* monoclinic HfO2, carbon–sulfur defect pair (C_O–S_O), charge 0, on the O site with 3 Hf at 2.04 to 2.14 Å and the O site with 4 Hf at 2.14 to 2.25 Å, atom: Hf with 5 O at 2.05 to 2.33 Å, 1 C at 2.18 Å and 1 S at 2.55 Å, 2.2 Å from the defect: HSE06 ΔSCF on r²SCAN geometries (remark: such values missed their lab check, which had only other elements; the frozen core may make Hf's shifts 10 to 20% too large) ΔBE(Hf 4f) vs. defect-free bulk -0.74 eV
* monoclinic HfO2(001) on amorphous SiO2, added Hf atom (bonded to 6 O at 1.96 to 2.55 Å; 1.0 Å into the amorphous SiO2 from the interface) at interstitial Hf (charge +2; 1.0 Å into the amorphous SiO2 from the interface) in a stack: r²SCAN ΔSCF on HSE06 geometries (remark: atoms' shifts narrowly missed their lab check; one small model of the interface; includes a wider rearrangement of the stack; atoms move off their sites; the frozen core made Hf's shifts 21% too large in test molecules; includes this model's interface dipole) Hf 4f BE shift vs. the mean BE inside defect-free m-HfO2 1.21 eV
* monoclinic HfZrO4 (space group Pc), vacancy–hydrogen defect pair (V_O–H_i), polar orthorhombic phase, Hf and Zr in alternate (001) planes, charge -3, on the O site with 2 Zr at 2.04 to 2.16 Å and 1 Hf at 2.13 Å, atom: Hf with 1 H at 2.04 Å and 6 O at 2.04 to 2.22 Å, 2.0 Å from the defect: r²SCAN ΔSCF (remark: such values missed their lab check, which had only other elements; the frozen core may make Hf's shifts 10 to 20% too large; less sure, as charge may have moved towards the hole) ΔBE(Hf 4f) vs. defect-free bulk -0.75 eV, final-state term of the Hf 4f CLS (referenced to the defect-free bulk) -0.47 eV